Computed values

r2SCAN on r2SCAN+rVV10 geometries predicts that a surface Co atom (bonded to 9 Co, and to Ga of the adsorbate; level with the adsorbate-free surface's top heavy atom; one of 3 alike) beside reacted GaEt3 (split into C4H10Ga (on Co) and C2H5 (on Co)) on bare Co(0001) (coverage 1.19 per nm²) (remark: other products may be lower) has a Bader effective charge of cobalt in the ground state of -0.07 e, a Bader charge of Co with the core hole (hole charge included) of -0.16 e, a local spin magnetic moment on Co in the ground state of 1.79 μ_B and a local spin moment of Co in the presence of the core hole of 0.48 μ_B.
RPBE//rev-vdW-DF2 predicts that the reaction CH4* → CH3* + H* on Pt(111) has an energy of the activated complex relative to the reactant in the gas phase of 1.09 eV.
rev-vdW-DF2//r2SCAN+rVV10 gives the reaction Ru(tmm)(CO)3 → Ru(tmm)(CO)2* + CO (Ru(tmm)(CO)3 = tricarbonyl(trimethylenemethane)ruthenium) on α-cristobalite SiO2(101) at a coverage of 4.9 Cl nm⁻² (1.63 nm² surface unit cell) (remark: r2SCAN+rVV10 missed its lab check on barriers) a ΔE‡ (from the adsorbed state) of 1.82 eV and a transition-state energy referenced to the reactants at infinite separation of 1.46 eV.
a mean-field microkinetic model on optB88-vdW//rev-vdW-DF2 (worse than guessing on published processes) gives thermal ALD Ru on Ru(0001), pulse sequence Ru(EtCp)2 → O2 (doses: 10 Pa for 2 s then 100 Pa for 10 s, with 5 s purges) (remark: this model missed its lab check; the model has no sink for the precursor's carbon, so any that stays limits growth) a minimum ALD-window substrate temperature (50–400 °C scanned) of 325 °C.